DFT results

r2SCAN run on Sr2PdCuIn4 (Amm2) finished: nearest-neighbour bond length d(Cu–In) = 2.70 Å, nearest-neighbour bond length d(Pd–In) = 2.78 Å, nearest-neighbour bond length d(Sr–Pd) = 3.14 Å, nearest-neighbour bond length d(Sr–Cu) = 3.18 Å
r2SCAN+rVV10 run on K2Li2PaSe4 (C2/m) finished: nearest-neighbour bond length d(Li–Se) = 2.54 Å, nearest-neighbour bond length d(Pa–Se) = 2.86 Å, nearest-neighbour bond length d(K–Se) = 3.36 Å
r2SCAN run on RbCeO(AsO4) (C2/c) finished: nearest-neighbour bond length d(As–O) = 1.70 Å, nearest-neighbour bond length d(Ce–O) = 2.09 Å, nearest-neighbour bond length d(Rb–O) = 2.75 Å
r2SCAN run on Zn4GaAl4 (I4/mmm) finished: distance between nearest zinc atoms = 2.71 Å, distance between nearest aluminum atoms = 2.76 Å, nearest-neighbour bond length d(Ga–Al) = 2.81 Å
r2SCAN run on Ca3Th2ZrP6 (C2/m) finished: nearest-neighbour bond length d(Zr–P) = 2.73 Å, nearest-neighbour bond length d(Th–P) = 2.88 Å, nearest-neighbour bond length d(Ca–P) = 2.92 Å
r2SCAN run on Heusler ScPt2Al finished: nearest-neighbour bond length d(Pt–Al) = 2.75 Å, nearest-neighbour bond length d(Sc–Pt) = 2.75 Å
r2SCAN+rVV10 run on C12H10Cl3N2Sb (P-1) finished: nearest-neighbour bond length d(H–C) = 1.08 Å, nearest-neighbour bond length d(N–C) = 1.34 Å, distance between nearest carbon atoms = 1.35 Å, nearest-neighbour bond length d(N–Sb) = 2.37 Å, nearest-neighbour bond length d(Sb–Cl) = 2.44 Å, nearest-neighbour bond length d(H–Cl) = 2.58 Å
r2SCAN run on Cr4GeSiC2 (P-6m2) finished: nearest-neighbour bond length d(Cr–C) = 2.00 Å, nearest-neighbour bond length d(Cr–Si) = 2.53 Å, nearest-neighbour bond length d(Cr–Ge) = 2.62 Å
r2SCAN run on Sr3(BO3)2 (C2/m) finished: nearest-neighbour bond length d(B–O) = 1.37 Å, nearest-neighbour bond length d(Sr–O) = 2.44 Å
r2SCAN+U run on Sn2VF6 (P-3m1) finished: nearest-neighbour bond length d(Sn–F) = 2.10 Å, nearest-neighbour bond length d(V–F) = 2.11 Å
r2SCAN+rVV10 run on Cs2LiZrBr6 (R-3m) finished: nearest-neighbour bond length d(Zr–Br) = 2.70 Å, nearest-neighbour bond length d(Li–Br) = 2.71 Å, nearest-neighbour bond length d(Cs–Br) = 3.83 Å
r2SCAN run on Ca3Be2TiSi2As6O20 (P-3c1) finished: nearest-neighbour bond length d(Be–O) = 1.56 Å, nearest-neighbour bond length d(Si–O) = 1.57 Å, nearest-neighbour bond length d(As–O) = 1.76 Å, nearest-neighbour bond length d(Ti–O) = 1.96 Å, nearest-neighbour bond length d(Ca–O) = 2.42 Å